| compound | symmetry | expt. | theory | result |
|---|---|---|---|---|
| Pt3Pd/Os(0001) under −1.5% strain at 25 °C and 1 Pa | - | - | VASP (RPBE) | lowest exchange energy with the second layer 0.85 eV; barrier of O + H 1.03 eV; barrier of OH + H 0.73 eV; log10 of the cleaning time in seconds 4.02 |
| 45 nm thick Si layer doped with 5×10²⁰ cm⁻³ As on a substrate with 6×10¹⁷ cm⁻³ In after annealing for 0.0012 s at 1250 °C with the interstitial concentration multiplied by 5 | - | - | VASP (LDA) | sheet resistance 120 Ω/sq; active dopant at the surface 27.9 10¹⁹ cm⁻³ |
| CsRh2P2 | I4/mmm, No. 139 | - | r²SCAN+rVV10 | volume 22 Å³/atom |
| MoO3 | Ama2 | MoO3 (Pnma): formation enthalpy = -180 kcal/mol | r²SCAN+rVV10 | formation energy -2.1 eV/atom |
| AuHg | P-3m1, No. 164 | - | r²SCAN+rVV10 | density 16.83 g/cm³; cohesive energy 2.20 eV/atom; states at Fermi level 0.258 per eV per atom |
| Pb2ZnTeO6 | Fm-3m, No. 225 | - | r²SCAN+rVV10 | net magnetic moment 0.0 μB/atom |
| CuGa | P6/mmm, No. 191 | - | DFT-r2SCAN | volume 15 Å³/atom |
| ThIrGa3 | I4mm, No. 107 | - | DFT-r2SCAN | density 10.91 g/cm³; energy above competing phases 35 meV/atom; cohesive energy 5.04 eV/atom; states at Fermi level 0.44 per eV per atom |